Calculated properties

Compound & Theory & Result \\
\hline
(HO)3Si–OSiH3 & ωB97M-V (Psi4, def2-TZVPD, basis: jun-cc-pV(Q+d)Z) & Si–O BDE 6.163 eV \\
a Σ13(320) grain boundary in Mo with C for its roomy atom & LDA (SIESTA, on a learned potential's structure, single-ζ) & specific GB resistivity γ 0.788 fΩ m² \\
Σ19(331) boundary in copper with sulfur replacing the host atom at the tight site & r²SCAN & segregation energy normalised per defect -0.61 eV; excess volume 1.23 Å \\
B hopping along Si²⁺-O-Si⁴⁺ at a Si(001)/SiO2 interface, model B (across 21: Si-O-Si 150°) with charge +1 & HSE & form. energy (ref. atom in c-Si and same-charge host) 1.54 eV; reaction energy of the hop 0.200 eV; energy barrier for the hop 1.66 eV \\